Task: estimate the PET-OMat-S (machine-learned potential) result for Ga<sub>2</sub>In<sub>3</sub>P<sub>2</sub>As<sub>3</sub> [Imm2].
Answer: Voigt–Reuss–Hill shear modulus 31.88 GPa, E<sub>Hill</sub> 80.43 GPa, Poisson's ratio from the Hill-averaged bulk and shear moduli 0.261, empirical-model Hv 4.814 GPa, v<sub>L</sub> (polycrystal) 4.476 km/s and transverse sound velocity v<sub>t</sub> of the polycrystalline aggregate 2.544 km/s

Task: estimate the r2SCAN meta-GGA result for VTiO<sub>4</sub> [Pmc2<sub>1</sub>].
Answer: volume 11.0 Å³/atom

Q: What does mBJ give for Ge<sub>4</sub>SSe<sub>3</sub> [Pm]?
A: The electron effective mass m* is 0.29 m0.

Q: What does rev-vdW-DF2 give for C<sub>10</sub>H<sub>6</sub>As<sub>4</sub>O<sub>4</sub> [Fmmm] ((001) biaxial strain, ε<sub>∥</sub> = +2.4%, ε<sub>⊥</sub> = 0)?
A: The calculated band gap is 0.00 eV.